DFT results

- tetragonal IrZr$_{2}$(101) surface in #140, 8.5 Å slab: DFT (r2SCAN) electronic density of states near the Fermi level (within about 0.2 eV) 0.974 states/eV per atom
- cubic GaMnRh$_{2}$(110) surface in #225, 4.2 Å slab: hybrid DFT (HSE06) (remark: doubtful) electronic density of states near the Fermi level (within about 0.2 eV) 0.289 states/eV per atom